First-principles data

Within r2SCAN shifted to the HSE06 gap, CuMg4O5 (C2/m) is found to have a refractive index at long wavelengths of 1.85, an electronic permittivity of 3.43, a refractive index at 589 nm of 1.91, a birefringence at long wavelengths of 0.330, a birefringence at 589 nm of 0.433 and a Abbe number of 17.
Within r2SCAN shifted to the HSE06 gap, AgCuGa2O4 (P-6m2) is found to have a refractive index at long wavelengths of 2.16, an electronic permittivity of 4.68, a refractive index at 589 nm of 2.24, a birefringence at long wavelengths of 0.142, a birefringence at 589 nm of 0.174 and an onset of direct absorption at 1 per μm of 3.95 eV.
Within r2SCAN+rVV10 shifted to the HSE06 gap, InAlSe2 (Cm) is found to have a refractive index at long wavelengths of 2.96, an electronic permittivity of 8.75, a refractive index at 589 nm of 3.23, a birefringence at long wavelengths of 0.382, a birefringence at 589 nm of 0.059 and an onset of direct absorption at 1 per μm of 1.41 eV.
Within r2SCAN+rVV10 shifted to the HSE06 gap, SrGeI4 (C2/m) is found to have a refractive index at long wavelengths of 2.28, an electronic permittivity of 5.21, a refractive index at 589 nm of 2.44, a birefringence at long wavelengths of 0.085, a birefringence at 589 nm of 0.119 and a Abbe number of 10.